PBE0@PBE run on NaLi₆BiO₆ (#166) finished: calculated min. direct gap = 3.583 eV
DFT-LDA run on GeY2Sb2Te7 (P3m1) finished: calculated min. direct gap = 0.582 eV
GGA-PBE run on YSc₂In₂N₅ (#8), -3% isotropic strain within the (001) plane finished: calculated min. direct gap = 1.354 eV
HSE run on rhombohedral silver bismuth diselenide (#166) finished: calculated min. direct gap = 1.355 eV